Simulation summary

crystal	space group	case	theory	WF [eV]
YNi2Pd4	Cmmm	(100) surface	DFT (PBEsol)	4.45
W₄Al(310)	#87	-	DFT (r2SCAN)	4.89